Simulation summary

[BLYP] YCu3Al2 (P6/mmm), neutral Y interstitial, 54-atom cell, from the pure elements (remark: doubtful: it includes the strain energy of another functional's geometry): E_form = 2.41 eV
[DFT-PBEsol] D019 MoCo3 (P63/mmc): lattice parameter along the a axis = 5.039 Å, cell parameter along the c axis = 4.031 Å [measured: a = 5.13 Å (Ni3Sn type)]
[DFT-PBEsol] WPt5Zn4 (101) (P4/mmm), slab thickness = 5.5 Å: theoretical Eg = 0.00 eV
[mBEEF] GeSi5 (P-6m2), Ga-on-Si substitution (Ga_Si) (site 2 of 5), 1 of 40 replaced (remark: doubtful: it includes the strain energy of another functional's geometry): substitutional energy = 0.49 eV